Calculations on Mo₄N₃ [Imm2] with r2SCAN yield an unscreened plasma frequency of 4.24 eV, a r.m.s. Fermi speed of 4.32 ×10⁵ m/s, a ρ_0 × λ of 12.5 ×10⁻¹⁶ Ω m², an ω_p,min of 3.10 eV, an ω_p,max of 4.72 eV and a resistivity scaling figure of merit ρλ for the best axis of 10.0 ×10⁻¹⁶ Ω m². With r2SCAN, we obtain for Cu13Al3 [Amm2] an unscreened plasma frequency of 7.04 eV, a r.m.s. Fermi speed of 8.91 ×10⁵ m/s, a ρ_0 × λ of 9.27 ×10⁻¹⁶ Ω m², an ω_p,min of 6.80 eV, an ω_p,max of 7.44 eV and a resistivity scaling figure of merit ρλ for the best axis of 8.64 ×10⁻¹⁶ Ω m².